Simulation summary

According to r2SCAN, a Li–Sn defect pair (Li$_{Ga}$–Sn$_{Ga}$) in wurtzite GaN (charge -1, Cs symmetry, local vibrational mode: the 8th highest of 9, in a phonon gap) (remark: its lab check passed, but had no case like this) has an isotope shift Δω of the harmonic mode frequency for the ⁶Li defect relative to the ⁷Li defect of 7.6 cm-1. At the r2SCAN level, a vacancy–H defect pair (V$_{In}$–H$_{i}$) in CuAu-type In$_{0.5}$Ga$_{0.5}$As (In and Ga in alternate (001) planes (the real alloy is mostly random), charge -2, Cs symmetry, local vibrational mode: the 3rd highest of 3, a bend or wag of H across its bond to As) shows a change in harmonic wavenumber upon deuteration at the defect's H site of -138.5 cm-1 and a harmonic isotopic frequency ratio ω_H/ω$_D$ (D substituted for the H atom of the defect) of 1.383. At the r2SCAN level, a Si–Si defect pair (Si$_{C}$–Si$_{C}$) in 4H-SiC [P6$_3$mc] (4H polytype, charge +2, Cs symmetry, local vibrational mode: the highest of 3, in a phonon gap) (remark: its lab check passed, but had no case like this) shows a ²⁸Si→³⁰Si isotope shift of the harmonic frequency for the defect's Si atom of -3.9 cm-1. According to r2SCAN, a Si–O defect pair (Si$_{Hf}$–O$_{i}$) in ferroelectric orthorhombic HfO$_2$ (charge -2, at a 3-fold site of O, C1 symmetry, local vibrational mode: the highest of 3 found about its light atoms, mainly a stretch of Si-O) (remark: its lab check passed, but had no case like this) has a ²⁸Si→³⁰Si isotope shift of the harmonic frequency for the defect's Si atom of -5.9 cm-1 and a ν$_{harm}$(¹⁸O) − ν$_{harm}$(¹⁶O) for isotopic substitution of the defect O of -19.6 cm-1.